First-principles data

| Crystal | Space group | System | Method | N(E) within ~0.4 eV of E_F [states/eV per atom] |
|---|---|---|---|---|
| TaNbAl6 | C2/m | In substituting for Al (next to 8 Al, 2 Nb and 2 Ta), 1 in 36 | r²SCAN | 0.143 |